Computed values

Within ωB97M-V/SMD//B3LYP-D4, the second transition state in the aqueous cleavage of the Si-C bond of SiH-CH2 at a corner of the cage Si4(CH2)6, whose other corners bear H (a cluster model of SiC) by OH⁻ (3 further explicit waters, etchant at 1 mol/L, direct path with no adduct; at this point: H transfer) is found to have an intrinsic atomic orbital charge on the central Si of 1.41 e and an intrinsic atomic orbital charge on the leaving C of -1.18 e.